Simulation summary

## RuCp2 adsorbed on AlN(10-10), with one OH on each top Al and one H on each top N, molecular adsorption, coverage 1.08 nm⁻²
HSE06-D3//r2SCAN+rVV10 results
remark: not checked against measurements; the surface is metastable, as it has a lower form
adsorption energy (negative if bound): -0.62 eV

## atomic N adsorbed on GaN(10-10), with one OH on each top Ga and one H on each top N, coverage of 1.01 nm⁻²
ωB97M-V//r2SCAN+rVV10 results
remark: not checked against measurements; at best metastable, as a reacted form is lower in r2SCAN+rVV10; a bond of the surface opens
adsorption energy (negative if bound): -0.88 eV
adsorption energy relative to ½ N2: 4.12 eV